Computed values

Crystal, System, Theory, Zero-point contribution to the activation barrier measured from the adsorbed reactant [eV], ZPE correction to the transition-state energy relative to the separated reactants [eV], ZPE correction to the reactant adsorption energy [eV], ZPVE term in ΔE_r (sep. reactants → sep. products) [eV]
α-cristobalite SiO2(101) with 4.9 single silanols per nm², "etch step (*CH2)SiF(CH3)2 + H2O(g) → *CH3 + SiF(CH3)2(OH)(g) (H2O breaking the last Si-C back bond), 1.63 nm² cell", r²SCAN+rVV10, -0.13, -0.02, 0.11, 0.04